DFT results

Within HSE06, the (2 1 0) face of NiO (No. 225) (top layer NiO, then NiO, from the bulk band edges) is found to have an E_vac − E_CBM of 1.51 eV. Measurements on NiO (Fm-3m) find an electron affinity of 1.8 eV.

The (100) surface of Ca2Sb2S5 (P21/c) (ending in S over Ca, from the bulk band edges) was studied in HSE06, where its E_vac − E_CBM equals 2.84 eV.

Within r2SCAN, the (001) surface of Na3GaS3 (P21/c) (ending in S over Na, from the bulk band edges) is found to have an E_vac − E_CBM of 1.85 eV.

The (01-11) face of Fe2ScF9 (No. 164) (top layer a half layer of F, then Fe2ScF6, from the bulk band edges) was studied in HSE06, where its E_vac − E_CBM equals 6.26 eV.

Within r²SCAN+U, the (1 1 -1) face of BaMnB2O5 (No. 14) (top layer a half layer of Ba, then O, from the bulk band edges) is found to have an E_vac − E_CBM of 0.32 eV.

Within r²SCAN+U, the (0 1 0) face of steedeite (NaMn2H2Si3BO11) (top layer O, then 2 O, from the bulk band edges) is found to have an E_vac − E_CBM of 1.99 eV.

Within r²SCAN+rVV10, the (0 0 1) face of stannite Ag2CdSnS4 (top layer a half layer of Ag, then 2 S, from the bulk band edges) is found to have an E_vac − E_CBM of 4.78 eV.

Within HSE06, the (0 1 0) face of SrSn2O3 (No. 54) (top layer 2 Sn, then 3 O, from the bulk band edges) is found to have an E_vac − E_CBM of 3.04 eV.

Within r²SCAN+U, the (1 0 0) face of CrAsO4 (No. 74) (top layer 2 O (out of 3 O), then 2 O, Cr2As2, 2 O, 3 O and CrAsO2, from the bulk band edges) is found to have an E_vac − E_CBM of 4.57 eV.

The (1 1 0) face of AgSiF5 (No. 15) (top layer F, then Ag, from the bulk band edges) was studied in r2SCAN, where its E_vac − E_CBM equals 3.73 eV.

The (0 0 1) face of ordered Mg0.5Cd0.5S (No. 115) (top layer a half layer of Cd, then S and Mg, from the bulk band edges) was studied in r2SCAN, where its E_vac − E_CBM equals 3.57 eV.

The (1 1 0) face of Cu2ScO4 (No. 15) (top layer a half layer of Cu, then ScO, from the bulk band edges) was studied in HSE06, where its E_vac − E_CBM equals 5.99 eV.